Computed values

| Compound | System | Theory | Remark | ¹¹⁵In nuclear quadrupole coupling constant (C_Q) [MHz] |
|---|---|---|---|---|
| InGaZnO4 in the amorphous phase | In atom (bonded to 6 O at 2.12 to 2.43 Å), quenched structure 6, no defects | r2SCAN with semicore states | such values missed their lab check, which had only other elements; a learned potential made the glass; the sign means little, as η is near 1 | -175 |